Simulation summary

Task: estimate the r2SCAN meta-GGA result for Pb12O17 in P2/m.
Answer: K_0 50 GPa

Task: estimate the r2SCAN meta-GGA result for Lu6PtGe2Si7 in Pm.
Answer: ρ_calc 8.56 g/cm^3, energy relative to competing phases 51 meV/atom, cohesive energy 5.26 eV/atom and DOS at the Fermi level 0.25 per eV per atom

Q: What does r2SCAN meta-GGA give for Ti2SiN in P63/mmc?
A: The elastic shear modulus is 123 GPa and the Young's modulus is 305 GPa.

Q: What does r2SCAN meta-GGA give for PdRhSe2S2 in Pca21?
A: The average volume per atom is 18.9 Å³/atom.

Task: estimate the r2SCAN meta-GGA result for MgSnI4 in Imma.
Answer: elastic shear modulus 7 GPa and Young's modulus 18 GPa

Task: estimate the r2SCAN meta-GGA result for Pt2GaSi in Pmn21.
Answer: K_0 181 GPa

Task: estimate the band alignment (HSE06, as a correction to r²SCAN) result for the (100) face of SrAlTaO5 in C2/c (against: GaN) (remark: about 0.5 eV less on a face of like energy).
Answer: valence-band discontinuity ΔE_v seen by holes from GaN (HSE06 hybrid functional) 1.28 eV

Task: estimate the rev-vdW-DF2 result for Bi2Se2S in P-3c1.
Answer: sliding energy barrier 0.58 meV/Å² and barrier height for layer gliding (at the higher-barrier gap where there are two) 0.58 meV/Å²

Q: What does HSE06+D3 give for TlGaO2(OH)2 in Pmn21?
A: The average volume per atom is 9.3 Å³/atom.

Q: What does r2SCAN meta-GGA give for the (100) face of Hf2V2Si3 in P21/c?
A: The surface energy is 2.26 J/m^2.

Q: What does r2SCAN meta-GGA give for ordered Mg0.75Cd0.25O in Pm-3m?
A: The average volume per atom is 10.5 Å³/atom.

Task: estimate the HSE06 hybrid DFT result for CsYZnTe3 in Cmcm.
Answer: computed band gap 2.11 eV

Task: estimate the r2SCAN meta-GGA result for BePdCl6 in P1.
Answer: ρ_calc 2.72 g/cm^3, energy relative to competing phases 20 meV/atom and cohesive energy 2.87 eV/atom

Task: estimate the PET-MAD, on structures that it relaxed and DFT didn't result for the (130) face of Mg2Pt5 in Ibam (remark: on (130), O next to Mg and Pt, H to Pt).
Answer: dissociative adsorption energy of H2O with fragments on neighboring sites, relaxed and evaluated with a machine-learned potential -1.17 eV

Q: What does r2SCAN meta-GGA give for Be4HfN4 in R3m?
A: The E_f is -1.23 eV/atom.

Q: What does r2SCAN meta-GGA give for the He_i defect in potassium metasilicate in Cmce?
A: The E_b of one added He atom is -0.43 eV and the relaxation volume of one He interstitial is 7.2 Å³.